Simulation summary

Task: estimate the PET-OMat-S+D3(BJ) (machine-learned potential) result for Al5 As4 P1 (I$\bar{4}$) (-3% isotropic strain within the (001) plane).
Answer: strain energy per atom 14.56 meV atom⁻¹ and average in-plane normal stress (+ tensile, − compressive) -3.655 GPa

Q: What does DFT (PBEsol) give for Cd1 F1 Mg1 N1 (P3m1) (+3% isotropic strain within the (0001) plane)?
A: The strain energy per atom is 8.578 meV atom⁻¹ and the average in-plane normal stress (+ tensile, − compressive) is 2.896 GPa.

Task: estimate the WC result for Si2 Ta1 Zr1 (R$\bar{3}$m) (+2% isotropic strain within the (0001) plane) (remark: doubtful: it includes the strain energy of another functional's geometry).
Answer: strain energy per atom 4.230 meV atom⁻¹

Task: estimate the DFT (PBEsol) result for HfSnO4 (Cmmm) (+3% shear strain between [010] and [001]).
Answer: strain energy per atom 3.193 meV atom⁻¹ and τ$_{shear}$ 2.766 GPa